Computed values

compound, symmetry, case, functional, result
Co6Sc3TiZr2, Cmmm, +2.4% (001) biaxial strain, PET-OMat-S (machine-learned potential), ΔE vs. the undeformed cell 11.36 meV per atom; mean in-plane stress (negative in compression) 4.859 GPa
CsPbBr3, I4/mcm, +0.8% biaxial strain in the (110) plane, MACE-MPA-0 (machine-learned potential), ΔE vs. the undeformed cell 0.699 meV per atom; mean in-plane stress (negative in compression) 0.328 GPa
AuCl, I4_1/amd, "biaxially strained by +3% in the (001) plane, cell otherwise fixed", MACE-MPA-0 (machine-learned potential), ΔE vs. the undeformed cell 3.450 meV per atom; mean in-plane stress (negative in compression) 0.620 GPa
ZnTe, F-43m, -2.4% uniaxial strain along [110], CHGNet 0.3.0+D3(BJ) (machine-learned potential), ΔE vs. the undeformed cell 0.693 meV per atom; axial stress under uniaxial loading (tensile positive) -0.379 GPa
ordered Sn0.25Ge0.75, P3m1, "ε_[11-20] = -3%, uniaxial", GFN1-xTB (tight binding), ΔE vs. the undeformed cell 5.419 meV per atom; axial stress under uniaxial loading (tensile positive) -2.215 GPa
CaNiF6, R-3, +1.5% uniaxial strain along [1-100], DFT-LDA, ΔE vs. the undeformed cell 0.220 meV per atom; axial stress under uniaxial loading (tensile positive) 0.403 GPa
AsBGaN, P-6m2, -3% (0001) biaxial strain, r²SCAN+D3(BJ), ΔE vs. the undeformed cell 54.87 meV per atom; mean in-plane stress (negative in compression) -19.48 GPa
h-BN, P6_3/mmc, "ε_[1-100] = +2.4%, uniaxial", GFN1-xTB (tight binding), ΔE vs. the undeformed cell 12.39 meV per atom; axial stress under uniaxial loading (tensile positive) 17.62 GPa
ordered Si0.5Sn0.5, P6_3mc, +2% (0001) biaxial strain, PET-OMAD-S (machine-learned potential), ΔE vs. the undeformed cell 7.790 meV per atom; mean in-plane stress (negative in compression) 2.271 GPa
ordered Sn0.5Ge0.5, R-3m, "biaxially strained by +2% in the (0001) plane, cell otherwise fixed", GFN1-xTB (tight binding), ΔE vs. the undeformed cell 7.809 meV per atom; mean in-plane stress (negative in compression) 2.017 GPa
CdZnTe2, R3m, +2.25% shear strain between [1-100] and [0001], DFT-LDA, ΔE vs. the undeformed cell 0.716 meV per atom; shearing stress (τ) 0.331 GPa
CeFeGe3, I4mm, "ε_[001] = -1%, uniaxial", rSCAN, ΔE vs. the undeformed cell 1.038 meV per atom; axial stress under uniaxial loading (tensile positive) -1.450 GPa